Relaxed structures from a DFT study of one N2 molecule in amorphous Ga2O3

They can include metastable forms, forms that only their symmetry keeps from distorting, and reference structures, such as a clean host or a free molecule. Many lattices were held, and may come from another functional. Learned potentials proposed many of the starting structures, and made any amorphous part.

A cell of the film with one added N2 (42 Ga, 2 N and 63 O atoms), relaxed in r2SCAN+rVV10:
107
Lattice="10.5724 -0.0735 -0.2664 -0.0715 10.5993 0.0797 -0.2648 0.0757 10.5738" pbc="T T T"
O 7.523 0.675 -0.175
O 10.255 0.312 0.225
Ga 7.918 7.17 0.213
Ga 1.13 9.817 0.231
O 2.321 5.459 0.334
O 9.346 5.943 0.396
O 4.354 7.133 0.536
O 6.756 2.885 0.585
O 8.467 8.845 0.596
O 5.103 9.788 0.621
Ga 3.259 1.514 0.873
O 9.339 2.716 0.898
O 2.282 3.056 0.931
Ga 0.82 6.591 0.874
Ga 6.134 4.546 1.076
O 6.707 6.381 1.339
Ga 7.873 1.679 1.548
O 0.787 8.374 1.549
O 2.331 10.534 1.478
Ga 9.548 4.408 1.57
O 4.601 4.136 2.059
Ga 2.542 4.482 2.172
O 0.612 5.197 2.204
Ga 9.416 9.283 2.181
O 4.521 1.37 2.254
Ga 4.403 7.121 2.339
Ga 4.759 10.166 2.367
O 7.949 4.589 2.535
O 8.592 0.332 2.627
N 0.676 1.769 2.602
O 2.929 6.208 2.826
N 1.755 1.864 2.866
O 8.956 7.64 3.032
O 3.744 8.759 2.976
Ga 7.487 6.404 3.097
Ga 1.892 9.242 3.078
O 6.972 2.124 3.336
Ga 5.12 2.834 3.347
O 6.161 9.789 3.549
O 0.167 10.012 3.638
O 5.761 6.979 3.661
O 9.624 2.962 3.939
Ga 10.118 1.019 4.011
O 2.256 4.061 4.101
Ga 7.288 0.482 4.271
Ga 7.874 3.731 4.291
O 1.302 7.809 4.342
O 5.964 4.282 4.354
Ga 2.142 5.999 4.493
Ga 10.037 6.974 4.473
O 8.297 5.864 4.739
Ga 5.754 8.445 4.749
O 2.488 10.151 4.842
O 4.525 2.08 4.945
Ga 0.603 3.678 5.13
O 8.876 0.376 5.217
O 1.116 1.788 5.236
O 0.468 5.562 5.222
Ga 2.943 1.257 5.344
Ga 5.033 4.984 5.739
O 3.57 6.11 5.71
Ga 1.139 9.202 5.762
O 6.336 0.452 5.94
O 9.933 8.211 5.916
O 7.267 8.403 5.941
O 7.648 3.075 6.06
O 4.706 8.782 6.193
Ga 5.977 2.211 6.419
Ga 7.889 6.669 6.387
Ga 9.174 9.775 6.666
O 6.149 6.066 6.798
Ga 3.623 7.51 6.918
O 0.089 3.257 6.969
O 0.396 10.485 7.049
O 4.962 3.705 7.063
O 1.895 8.092 7.069
O 2.874 1.64 7.191
O 9.12 5.549 7.216
Ga 6.21 9.588 7.208
Ga 8.949 3.531 7.347
Ga 0.986 1.643 7.434
O 7.92 9.845 8.023
O 5.849 1.806 8.331
Ga 3.911 2.734 8.332
O 8.813 1.951 8.545
Ga 6.318 5.504 8.54
O 4.046 7.108 8.628
Ga 0.952 8.271 8.62
O 5.183 9.619 8.737
O 7.64 4.211 8.762
O 2.914 4.271 8.76
O 7.521 6.901 8.998
Ga 9.333 5.7 9.051
O 10.253 9.318 9.082
O 1.104 1.95 9.321
Ga 7.209 2.53 9.426
O 10.268 4.072 9.48
O 0.323 6.804 9.52
O 2.237 9.087 9.725
Ga 8.61 10.117 9.745
Ga 5.444 0.489 9.782
Ga 1.5 3.898 9.837
O 3.956 1.644 9.904
O 5.237 4.944 9.899
Ga 3.571 5.792 9.855
Ga 4.031 8.642 9.924
Ga 10.037 2.114 9.961

A cell of the film with one added N2 (42 Ga, 2 N and 63 O atoms), relaxed in r2SCAN+rVV10:
107
Lattice="10.5724 -0.0735 -0.2664 -0.0715 10.5993 0.0797 -0.2648 0.0757 10.5738" pbc="T T T"
Ga 7.955 7.038 0.117
O 10.203 0.206 0.175
Ga 1.126 9.764 0.173
O 2.265 5.361 0.276
O 9.307 5.735 0.361
O 8.492 8.734 0.418
O 6.746 2.801 0.463
O 4.32 7.035 0.491
O 5.126 9.662 0.601
Ga 3.172 1.451 0.873
O 9.369 2.613 0.867
Ga 0.749 6.51 0.857
O 2.056 2.886 1.112
Ga 6.208 4.491 1.051
O 6.688 6.408 1.268
Ga 7.842 1.604 1.419
O 0.731 8.312 1.47
O 2.226 10.514 1.481
Ga 9.552 4.241 1.696
O 4.589 4.055 1.933
Ga 9.461 9.233 1.971
O 4.435 1.298 2.24
Ga 2.519 4.411 2.164
O 0.595 5.133 2.187
Ga 4.396 7.083 2.287
Ga 4.765 10.109 2.326
O 7.812 4.543 2.418
O 8.576 0.276 2.477
O 2.894 6.185 2.708
O 8.949 7.63 2.921
O 3.728 8.716 2.913
Ga 7.475 6.416 2.997
Ga 1.89 9.26 3.012
O 6.936 2.075 3.228
Ga 5.079 2.785 3.27
O 0.173 10.019 3.416
O 6.167 9.74 3.496
O 9.598 3.026 3.61
O 5.746 6.93 3.603
Ga 10.139 0.995 3.689
O 2.373 4.075 4.07
Ga 7.3 0.452 4.173
Ga 7.804 3.702 4.186
O 5.893 4.22 4.291
Ga 10.03 6.978 4.344
O 1.298 7.808 4.272
Ga 2.144 6.021 4.388
O 1.183 1.819 4.538
O 8.276 5.812 4.621
Ga 5.771 8.389 4.695
O 2.493 10.108 4.777
O 4.517 1.992 4.873
Ga 0.622 3.611 4.858
O 8.932 0.401 5.016
O 0.419 5.509 4.966
Ga 2.859 1.263 5.168
O 3.607 6.189 5.574
Ga 4.973 4.941 5.674
Ga 1.166 9.178 5.709
O 9.967 8.201 5.806
O 6.402 0.414 5.876
O 7.625 3.015 5.938
O 7.293 8.319 5.856
O 4.739 8.769 6.146
Ga 5.928 2.168 6.301
Ga 7.898 6.57 6.302
Ga 9.182 9.793 6.476
O 0.01 2.992 6.662
O 6.146 5.991 6.716
O 0.387 10.551 6.832
Ga 3.652 7.51 6.878
O 2.764 1.658 7.034
O 4.899 3.65 7
N 1.897 4.729 7.009
O 9.149 5.435 7.114
O 1.944 8.159 7.055
Ga 6.24 9.543 7.139
Ga 8.964 3.42 7.216
Ga 0.948 1.576 7.486
N 1.395 5.574 7.529
O 7.968 9.782 7.882
O 5.76 1.707 8.242
Ga 3.914 2.549 8.284
Ga 6.341 5.4 8.441
O 8.826 1.845 8.453
O 7.635 4.075 8.611
O 3.981 6.978 8.576
Ga 0.974 8.185 8.607
O 5.228 9.49 8.699
O 7.591 6.766 8.891
Ga 9.319 5.577 8.987
O 3.069 3.981 9.074
O -0.219 9.474 9.178
O 1.095 1.837 9.337
Ga 7.178 2.418 9.298
O 10.3 3.954 9.279
O 0.171 6.844 9.557
Ga 8.641 10.027 9.599
O 2.254 8.982 9.734
Ga 5.421 0.364 9.758
O 3.873 1.433 9.877
Ga 9.999 2.025 9.926
O 5.347 4.961 9.88
Ga 3.617 5.667 9.883
Ga 4.043 8.526 9.879
Ga 1.495 3.766 9.964
O 7.246 0.66 10.268

A cell of the film with one added N2 (42 Ga, 2 N and 63 O atoms), relaxed in r2SCAN+rVV10:
107
Lattice="10.8841 0.0371 -0.0836 0.0385 10.5013 -0.0126 -0.0799 -0.0118 10.5327" pbc="T T T"
O 5.497 2.465 0.035
O 9.584 5.072 0.043
O 3.308 4.284 0.09
O 6.476 5.355 0.224
O 1.936 6.93 0.165
O 8.663 9.363 0.236
Ga 5.793 0.505 0.293
Ga 6.016 7.226 0.763
O 2.184 2.001 0.979
O 5.742 9.283 1.092
Ga 6.179 3.798 1.177
O 0.651 10.386 1.242
Ga 10.4 8.948 1.264
Ga 8.674 1.72 1.445
Ga 3.163 7.335 1.47
O 7.19 0.741 1.637
O 7.965 3.446 1.566
O 0.708 4.871 1.622
O 7.652 7.409 1.746
Ga 2.493 4.15 1.751
Ga 9.734 4.253 1.75
Ga 2.412 0.421 1.986
Ga 7.535 9.368 1.959
O 10.253 2.443 2.169
O 3.013 9.074 2.187
O 4.764 3.955 2.351
O 4.95 7.219 2.489
O 0.693 7.902 2.543
O 4.216 0.778 2.581
O 2.802 5.858 2.665
O 9.26 9.413 2.724
Ga 4.796 9.366 2.774
O 9.651 5.598 3.077
Ga 0.674 6.141 3.085
Ga 8.023 6.504 3.29
O 2.562 3.226 3.383
Ga 4.729 5.608 3.397
Ga 4.291 2.423 3.472
O 6.685 5.231 3.575
O 6.425 9.359 3.611
O 1.505 0.431 3.664
Ga 0.268 1.841 3.817
Ga 1.595 9.019 3.88
O 6.161 2.332 4.037
Ga 9.529 9.607 4.521
O 9.838 0.949 4.617
O 0.482 3.467 4.677
Ga 6.986 3.826 4.775
O 3.135 8.63 4.79
Ga 2.231 4.328 4.938
O 1.24 5.981 4.865
O 8.029 7.442 4.876
O 4.124 4.974 5.058
O 0.135 8.606 5.052
O 8.645 3.194 5.159
O 3.977 1.906 5.286
Ga 5.662 1.149 5.425
Ga 6.79 8.808 5.394
Ga 10.073 4.203 5.68
O 8.176 10.02 5.689
O 5.414 9.945 5.931
Ga 8.605 1.38 5.996
O 9.687 5.954 6.088
Ga 0.294 7.054 6.101
O 6.688 4.857 6.341
Ga 3.718 9.337 6.319
N 0.957 1.096 6.512
O 6.865 1.852 6.593
Ga 7.841 6.38 6.569
O 2.426 3.826 6.709
Ga 4.846 4.767 6.798
O 6.36 7.578 6.806
N 0.425 0.182 6.855
Ga 3.345 2.192 7.027
O 3.197 0.357 7.242
O 10.472 3.587 7.351
O 1.068 7.736 7.56
O 9.144 1.237 7.769
O 4.877 3.115 7.755
O 4.362 5.906 8.142
O 3.843 8.614 8.072
Ga 1.254 3.632 8.28
O 9.26 9.08 8.251
Ga 6.42 2.273 8.368
O 8.38 6.3 8.417
Ga 5.306 7.533 8.376
O 2.487 2.275 8.723
Ga 9.527 2.748 8.751
Ga 0.186 8.712 8.755
O 1.334 5.331 8.913
Ga 3.023 10.103 8.903
O 7.785 3.406 8.954
Ga 8.485 0.078 9.153
O 6.676 0.579 9.173
O 1.196 10.182 9.293
Ga 8.483 7.883 9.491
Ga 3.071 5.88 9.568
O 6.623 7.848 9.612
Ga 7.869 5.085 9.693
O 0.227 2.883 9.772
O 3.89 0.444 10.243
Ga 3.517 2.412 10.24
O 10.346 7.675 10.208
O 9.36 1.308 10.312
Ga 0.313 5.89 10.394
Ga 0.522 1.214 10.505
O 4.255 7.112 10.473

A cell of the film with one added N2 (42 Ga, 2 N and 63 O atoms), relaxed in r2SCAN+rVV10:
107
Lattice="10.8841 0.0371 -0.0836 0.0385 10.5013 -0.0126 -0.0799 -0.0118 10.5327" pbc="T T T"
O 3.332 4.264 0.089
O 9.573 5.077 0.081
O 1.951 6.83 0.198
Ga 5.728 0.43 0.309
O 6.48 5.37 0.264
O 8.669 9.352 0.283
Ga 6.011 7.258 0.79
O 2.163 2.022 0.917
Ga 6.178 3.759 1.125
O 5.685 9.258 1.19
O 0.662 10.364 1.168
Ga 10.352 8.985 1.277
Ga 3.202 7.285 1.446
Ga 8.639 1.679 1.505
O 7.949 3.42 1.564
O 0.689 4.823 1.637
O 7.125 0.731 1.658
Ga 2.459 4.075 1.732
Ga 9.711 4.227 1.783
O 7.65 7.47 1.833
Ga 2.409 0.425 1.876
O 2.961 9.044 2.068
Ga 7.474 9.392 2.097
O 10.19 2.41 2.267
O 4.788 3.862 2.32
O 4.921 7.11 2.434
O 4.215 0.792 2.472
O 0.617 7.903 2.543
O 2.8 5.782 2.688
O 9.266 9.623 2.776
Ga 4.666 9.409 2.914
O 9.636 5.592 3.098
Ga 0.659 6.127 3.065
Ga 8.024 6.521 3.346
O 2.563 3.136 3.364
Ga 4.761 5.491 3.354
O 1.503 0.461 3.545
Ga 4.318 2.368 3.493
O 6.704 5.226 3.583
O 6.329 9.347 3.714
Ga 1.624 9.083 3.766
Ga 0.323 1.862 3.856
O 6.202 2.324 4.062
O 3.357 9.143 4.508
O 0.481 3.54 4.618
Ga 9.679 9.719 4.573
Ga 7.034 3.825 4.771
O 1.266 5.996 4.84
Ga 2.24 4.297 4.874
O 8.037 7.47 4.928
O 10.22 0.952 5.003
O 4.232 4.621 4.993
O 8.695 3.148 5.083
O 0.266 8.643 5.054
O 4.032 1.734 5.279
N 4.141 7.036 5.405
Ga 5.814 1.214 5.506
Ga 6.832 8.861 5.481
O 8.206 10.136 5.588
Ga 10.072 4.214 5.652
Ga 8.744 1.415 6.102
O 9.701 5.961 6.085
N 3.268 6.94 6.096
Ga 0.311 7.057 6.088
Ga 3.771 9.605 6.222
O 5.538 10.064 6.167
O 6.733 4.863 6.34
O 2.357 3.761 6.643
Ga 7.853 6.406 6.611
O 6.995 1.936 6.689
Ga 4.915 4.665 6.807
Ga 3.261 2.14 6.943
O 6.416 7.633 6.897
O 2.706 0.355 7.06
O 10.427 3.558 7.322
O 1.005 7.734 7.585
O 4.847 3.003 7.701
O 9.263 1.179 7.858
O 3.873 8.761 7.969
O 4.424 5.847 8.143
Ga 1.214 3.609 8.243
O 9.179 9.066 8.243
O 8.398 6.284 8.446
Ga 5.255 7.582 8.428
Ga 6.386 2.241 8.463
O 2.467 2.268 8.678
Ga 0.106 8.728 8.739
Ga 9.499 2.757 8.772
Ga 2.88 10.153 8.786
O 1.338 5.307 8.886
O 7.763 3.403 8.995
Ga 8.48 0.07 9.21
O 6.669 0.527 9.211
O 1.067 10.243 9.195
Ga 8.469 7.873 9.516
Ga 3.082 5.83 9.552
Ga 7.864 5.088 9.723
O 6.622 7.861 9.654
O 0.203 2.908 9.77
O 3.846 0.432 10.129
Ga 3.508 2.405 10.182
O 10.349 7.671 10.194
O 9.332 1.321 10.372
Ga 0.3 5.874 10.376
O 4.261 7.148 10.369
Ga 0.466 1.211 10.456
O 5.423 2.432 10.472

A cell of the film with one added N2 (42 Ga, 2 N and 63 O atoms), relaxed in r2SCAN+rVV10:
107
Lattice="10.8841 0.0371 -0.0836 0.0385 10.5013 -0.0126 -0.0799 -0.0118 10.5327" pbc="T T T"
O 9.422 1.419 -0.058
O 3.289 4.299 0.095
O 9.543 5.091 0.085
O 1.898 6.886 0.133
O 5.324 2.442 0.227
O 6.457 5.332 0.243
O 8.668 9.378 0.276
Ga 0.385 1.6 0.514
Ga 5.664 0.58 0.638
Ga 5.999 7.232 0.761
O 2.176 2.136 1.111
O 5.736 9.26 1.136
O 0.746 10.387 1.127
Ga 6.149 3.815 1.229
Ga 10.436 8.981 1.202
Ga 3.149 7.279 1.405
Ga 8.568 1.708 1.57
O 0.69 4.825 1.627
Ga 2.566 0.322 1.702
O 7.943 3.45 1.681
O 7.677 7.388 1.744
Ga 2.491 4.118 1.784
Ga 9.719 4.263 1.776
O 7.148 0.71 1.915
Ga 7.55 9.328 2.01
O 3.029 9.009 2.102
O 10.31 2.364 2.176
O 4.755 3.96 2.419
O 4.327 0.747 2.478
O 4.932 7.149 2.45
O 0.674 7.894 2.478
O 2.777 5.848 2.652
O 9.328 9.538 2.715
Ga 4.751 9.179 2.909
Ga 0.688 6.132 3.045
O 9.652 5.596 3.098
Ga 8.036 6.527 3.326
Ga 4.717 5.592 3.437
O 1.634 0.41 3.507
Ga 4.292 2.359 3.48
O 2.593 3.214 3.453
O 6.696 5.256 3.619
O 6.443 9.125 3.601
Ga 1.625 9.028 3.756
Ga 0.436 1.782 3.885
O 6.179 2.336 4.06
Ga 9.632 9.659 4.523
O 3.246 8.642 4.586
O 0.493 3.458 4.657
Ga 7.032 3.817 4.761
O 1.251 5.97 4.825
O 10.194 0.894 4.943
O 8.107 7.448 4.933
Ga 2.233 4.335 4.963
O 0.207 8.586 5.003
O 8.653 3.063 5.141
O 4.106 5.008 5.102
O 4.049 1.872 5.312
Ga 5.758 1.153 5.448
Ga 6.807 8.782 5.406
O 8.156 10.097 5.546
Ga 10.069 4.096 5.684
O 5.326 9.921 5.712
Ga 0.215 6.985 6.007
Ga 8.726 1.333 6.114
O 9.648 5.833 6.051
Ga 3.616 9.336 6.214
O 6.706 4.794 6.353
Ga 7.829 6.342 6.578
O 6.929 1.727 6.717
O 2.407 3.733 6.701
Ga 4.861 4.716 6.807
O 6.309 7.529 6.773
Ga 3.323 2.106 7.007
O 2.804 0.292 7.058
O 10.495 3.473 7.342
O 0.894 7.583 7.524
O 4.881 3.073 7.77
O 9.229 1.197 7.891
O 3.678 8.569 7.959
O 4.335 5.861 8.128
N 5.791 9.863 8.124
N 5.171 0.304 8.246
O 9.095 9.106 8.24
Ga 1.256 3.569 8.282
Ga 6.464 2.319 8.439
O 8.392 6.308 8.405
Ga 5.204 7.52 8.356
Ga 0.047 8.671 8.631
O 2.482 2.198 8.714
Ga 9.552 2.755 8.808
Ga 2.744 10.106 8.825
O 7.827 3.481 8.919
O 1.315 5.285 8.876
O 0.98 10.103 9.129
Ga 8.54 0.124 9.304
Ga 3.031 5.848 9.536
Ga 8.43 7.894 9.495
O 6.582 7.771 9.6
O 6.897 0.942 9.673
Ga 7.854 5.13 9.701
O 0.221 2.99 9.855
O 10.29 7.66 10.168
Ga 3.423 2.422 10.257
Ga 0.273 5.874 10.342
O 3.604 0.344 10.365
O 4.238 7.108 10.415

A cell of the film with one added N2 (42 Ga, 2 N and 63 O atoms), relaxed in r2SCAN+rVV10:
107
Lattice="10.8841 0.0371 -0.0836 0.0385 10.5013 -0.0126 -0.0799 -0.0118 10.5327" pbc="T T T"
Ga 0.629 1.219 -0.001
O 3.257 4.27 0.118
O 9.579 5.076 0.09
O 5.397 2.496 0.248
O 6.456 5.341 0.219
O 1.912 6.901 0.237
O 8.646 9.373 0.233
Ga 5.796 0.611 0.39
Ga 5.999 7.201 0.739
O 2.194 1.925 0.995
O 5.754 9.314 1.023
Ga 6.188 3.835 1.253
Ga 10.414 8.927 1.291
O 0.692 10.329 1.253
Ga 8.663 1.696 1.519
Ga 3.16 7.34 1.506
O 7.973 3.441 1.574
O 0.691 4.827 1.669
O 7.678 7.369 1.704
O 7.191 0.721 1.776
Ga 2.491 4.162 1.797
Ga 9.735 4.223 1.805
Ga 7.561 9.331 1.912
Ga 2.383 0.376 2.056
O 3.066 9.066 2.239
O 10.194 2.401 2.347
O 4.762 4.009 2.414
O 4.941 7.148 2.412
O 4.224 0.799 2.577
O 0.665 7.882 2.585
O 2.756 5.87 2.721
Ga 4.842 9.435 2.706
O 9.269 9.46 2.742
O 9.642 5.582 3.116
Ga 0.683 6.116 3.122
Ga 8.029 6.517 3.298
O 2.573 3.206 3.404
Ga 4.719 5.626 3.446
Ga 4.318 2.444 3.487
O 6.452 9.153 3.49
O 6.699 5.249 3.633
O 1.498 0.364 3.734
Ga 0.226 1.733 3.959
O 6.202 2.325 4.017
Ga 1.424 8.979 3.982
Ga 9.368 9.533 4.587
O 0.525 3.338 4.8
Ga 7.007 3.808 4.804
O 9.998 0.781 4.945
O 1.136 5.865 4.923
O 8.03 7.487 4.894
O 2.806 8.304 4.922
Ga 2.226 4.289 4.972
O 10.84 8.557 5.028
O 4.093 4.993 5.083
O 8.664 3.13 5.172
O 4.078 1.986 5.332
Ga 6.621 8.733 5.304
Ga 5.72 1.101 5.376
O 5.092 9.882 5.43
O 7.902 10.117 5.566
Ga 10.084 4.173 5.694
Ga 8.635 1.364 6.083
O 9.607 5.902 6.089
Ga 0.236 6.995 6.146
Ga 3.484 9.302 6.221
O 6.649 4.81 6.376
O 6.855 1.828 6.62
Ga 7.777 6.365 6.576
O 2.478 3.809 6.749
O 6.212 7.52 6.736
Ga 4.779 4.713 6.818
O 2.771 0.331 7.025
Ga 3.327 2.127 7.022
O 10.514 3.595 7.371
O 1.019 7.702 7.589
O 9.206 1.257 7.836
O 4.859 3.084 7.837
N 5.635 10.319 7.807
N 6.583 9.739 7.897
O 3.767 8.673 7.996
O 4.277 5.87 8.145
Ga 1.284 3.622 8.307
O 9.269 9.141 8.266
Ga 6.485 2.393 8.368
O 8.387 6.346 8.408
Ga 5.163 7.499 8.396
O 2.485 2.217 8.726
Ga 9.575 2.801 8.789
Ga 0.174 8.718 8.768
Ga 2.929 10.208 8.789
O 7.857 3.526 8.883
O 1.311 5.333 8.935
Ga 8.581 0.148 9.252
O 1.123 10.233 9.251
O 6.936 0.998 9.527
Ga 8.448 7.928 9.458
Ga 3.027 5.865 9.605
O 6.58 7.781 9.573
Ga 7.884 5.149 9.72
O 0.269 2.91 9.816
O 3.968 0.47 10.065
O 10.327 7.687 10.224
Ga 3.503 2.398 10.262
O 9.462 1.33 10.431
Ga 0.289 5.885 10.423
O 4.223 7.148 10.412
